Simulation summary

- Cs2VFeF8 in P2/c: DFT-r2SCAN theoretical gap between filled and empty bands at the mesh's k-points, which can be wider than the band gap (0 if under 0.1 eV) 0.49 eV
- AgPdVF₆ in P31c, no. 159: DFT-r2SCAN theoretical gap between filled and empty bands at the mesh's k-points, which can be wider than the band gap (0 if under 0.1 eV) 0.00 eV
- Nb₂Co₃Ga in P6₃/mmc, no. 194: DFT-PBE theoretical gap between filled and empty bands at the mesh's k-points, which can be wider than the band gap (0 if under 0.1 eV) 0.00 eV
- Li2BiCoO4 in Cm: DFT-r2SCAN theoretical gap between filled and empty bands at the mesh's k-points, which can be wider than the band gap (0 if under 0.1 eV) 0.16 eV
- Li5Sn2Mn5O12 in C2: DFT-r2SCAN theoretical gap between filled and empty bands at the mesh's k-points, which can be wider than the band gap (0 if under 0.1 eV) 0.38 eV
- CaMg₂Tb₂Mn₁₃ in R3̄m, no. 166: DFT-PBE (remark: 4f levels left out) theoretical gap between filled and empty bands at the mesh's k-points, which can be wider than the band gap (0 if under 0.1 eV) 0.00 eV
- HoCuMnSn₂ in P4/nmm, no. 129: DFT-PBE (remark: 4f levels left out) theoretical gap between filled and empty bands at the mesh's k-points, which can be wider than the band gap (0 if under 0.1 eV) 0.00 eV
- HfMnPb in P-62c: DFT-PBE theoretical gap between filled and empty bands at the mesh's k-points, which can be wider than the band gap (0 if under 0.1 eV) 0.00 eV